Computed values

Q: What does r2SCAN+D3(BJ) give for SnV₂S₅Te [P3m1] ((0001) plane strained biaxially by +0.5%)?
A: The density of states within about 0.2 eV of the Fermi level is 0.136 states/eV per atom, the spin polarisation near the Fermi level is 84.11 %, the largest spin moment on one atom is 1.278 μB, the energy relative to the unstrained cell is 0.614 meV/atom and the mean in-plane stress, positive in tension is 0.966 GPa.

Q: What does PBEsol give for LuNbCo₄ [F4̄3m]?
A: The density of states within about 0.2 eV of the Fermi level is 1.270 states/eV per atom.

Q: What does PBEsol give for CaScPb6 [P4/mmm] (on the lattice of CaScIn6)?
A: The density of states within about 0.2 eV of the Fermi level is 0.501 states/eV per atom.

Task: estimate the TM result for ZrGa [Cmcm].
Answer: density of states within about 0.2 eV of the Fermi level 0.590 states/eV per atom and mean Fermi velocity 4.202 10⁵ m/s

Task: estimate the HSE06 result for SrLi₂Ni [Cmcm].
Answer: density of states within about 0.2 eV of the Fermi level 0.329 states/eV per atom, shear modulus (Hill average) 14.33 GPa, Young's modulus (Hill average) 36.10 GPa, Poisson's ratio (Hill average) 0.259, longitudinal speed of sound in a polycrystal 3.873 km/s and transverse speed of sound in a polycrystal 2.208 km/s

Q: What does WC give for Au6InGe [I4/mmm]?
A: The density of states within about 0.2 eV of the Fermi level is 0.314 states/eV per atom.

Task: estimate the HISS result for Sr₂ZrNi₃Sb₄ [P4̄m2].
Answer: density of states within about 0.2 eV of the Fermi level 0.322 states/eV per atom

Q: What does HSE06 give for Mn₂PtPdNi₂ [P4/mmm]?
A: The density of states within about 0.2 eV of the Fermi level is 0.352 states/eV per atom, the spin polarisation near the Fermi level is -42.34 %, the elastic constant C44 is 94.08 GPa and the largest spin moment on one atom is 4.243 μB.